Computed values

formula & symmetry & case & functional & remark & result \\
\hline
Al4C2SeS & I-4 & Si on Al's site, in the growth that favours it most & r²SCAN with HSE06 band edges & - & defect formation enthalpy with the Fermi energy at midgap 0.49 eV \\
SnTe3O8 & Ia-3 & Sn on Te's site, in the growth that favours it most & r²SCAN with HSE06 band edges & further charges may be stable & formation energy (charge 0, Fermi level at VBM) 2.64 eV; formation energy (charge -1, Fermi level at VBM) 5.13 eV; formation energy (charge -2, Fermi level at VBM) 7.99 eV \\
Ba5TeSe4 & Immm & (001) surface, ending in half a plane of BaTe over Se & r²SCAN+rVV10 & - & occupied surface-state energy relative to the VBM 0.28 eV; scalar surface stress ½ Tr f (positive if tensile) 0.4 N/m \\
tetragonal silicon disulfide & - & S on the Si site & r²SCAN with HSE06 band edges & - & zero-phonon line (ZPL) for hole capture at q = -1 2.32 eV; d$_{FC}$ (hole capture, initial charge state -1) 0.86 eV; mean energy of the phonons coupled to hole capture by a centre of charge -1 26 meV; lower bound on the HR factor for hole capture at charge -1 32.7; classical barrier ΔE$_{b}$ for non-radiative hole capture in the -1 charge state 0.63 eV; peak emission energy E$_{em}$ for hole capture at charge -1 (if radiative) 1.47 eV \\
BaPd(SO4)2 & C2/m & - & r²SCAN with HSE06 band edges & only lower bounds & n-type doping limit below the CBM 0.66 eV \\
orthorhombic beryllium silicon nitride & - & substitutional Al on the Be site & r²SCAN with HSE06 band edges & further charges may be stable & transition level ε(+/-) measured from the VBM 5.67 eV; transition level ε(+/-) measured down from the CBM 0.83 eV \\
tetragonal zircon BVO & - & H in an interstitial position & HSE06 & further charges may be stable & transition level ε(+/0) measured from the VBM 2.59 eV; transition level ε(+/0) measured down from the CBM 1.15 eV \\
orthorhombic yttrium oxyfluoride (YOF) & Pnma & (101) facet, F termination above F & r2SCAN & - & occupied surface-state energy relative to the VBM 0.35 eV; offset of the empty surface band minimum below the bulk CBM 0.43 eV; scalar surface stress ½ Tr f (positive if tensile) 1.7 N/m \\
monoclinic ammonium metaarsenite (NH$_{4}$AsO$_{2}$) & P2$_{1}$/c & (10$\bar{2}$) facet, H termination above N, from the bulk band edges & HSE06 & - & electron affinity (EA) 0.5 eV \\
orthorhombic Mg$_{3}$WN$_{4}$ & Pmn2$_{1}$ & substitutional Pr on the Mg site, Wyckoff position 2a (0, 0.16, 0) & r²SCAN with HSE06 band edges & - & zero-phonon line (ZPL) for hole capture at q = 0 3.75 eV; d$_{FC}$ (hole capture, initial charge state 0) 0.55 eV; mean energy of the phonons coupled to hole capture by a centre of charge 0 70 meV; lower bound on the HR factor for hole capture at charge 0 7.9; classical barrier ΔE$_{b}$ for non-radiative hole capture in the 0 charge state 4.65 eV; peak emission energy E$_{em}$ for hole capture at charge 0 (if radiative) 3.20 eV \\
I-copper tungsten sulfide & I$\bar{4}$2m & (001) facet, 2 S termination above Cu$_{2}$W & r²SCAN+rVV10 & - & surface energy σ 0.2 J m⁻² \\
MgO & Fm-3m & B on Mg's site next to N on O's site & PBE0 & - & E$_{b}$ for (B$_{Mg}$–N$_{O}$) (q = 0) formed from B$_{Mg}$ (q = +1) + N$_{O}$ (q = -1) (positive if bound) 2.11 eV; E$_{b}$ for (B$_{Mg}$–N$_{O}$) (q = -2) formed from B$_{Mg}$ (q = -1) + N$_{O}$ (q = -1) (positive if bound) 1.55 eV \\
monoclinic TiW & P2$_{1}$/m & (10$\bar{1}$) facet, Ti$_{2}$W termination above TiW$_{2}$ & r2SCAN & - & outward shift δz of outer W atoms with respect to mid-slab -0.25 Å \\
tetragonal K$_{2}$NaNiF$_{6}$ & I4/mmm & (110) facet, half a plane of K termination above F, from the bulk band edges & HSE06 & - & electron affinity (EA) 3.8 eV \\
beta-silicon nitride & P6$_{3}$/m & substitutional P on the Si site next to substitutional P on the Si site & r2SCAN & - & E$_{b}$ for (P$_{Si}$–P$_{Si}$) (q = +2) formed from P$_{Si}$ (q = +1) + P$_{Si}$ (q = +1) (positive if bound) -0.69 eV; E$_{b}$ for (P$_{Si}$–P$_{Si}$) (q = 0) formed from P$_{Si}$ (q = -1) + P$_{Si}$ (q = +1) (positive if bound) 1.54 eV; E$_{b}$ for (P$_{Si}$–P$_{Si}$) (q = -2) formed from P$_{Si}$ (q = -1) + P$_{Si}$ (q = -1) (positive if bound) 0.40 eV \\
trigonal Mn$_{2}$PtTe$_{6}$ & P$\bar{3}$1m & - & r²SCAN+rVV10 & - & layer thickness d (between outermost atomic centres) 3.09 Å; monolayer strain on release from the crystal -3.7 %; d$_{interlayer}$ (bulk) 5.73 Å; distance of closest approach between atoms of different layers 3.63 Å \\